crystal & space group & system & theory & work function [eV] \\
\hline
Ru3RhAl4 & P4/mmm & (110) surface, 4.2 Å film & DFT (r2SCAN) & 4.75 \\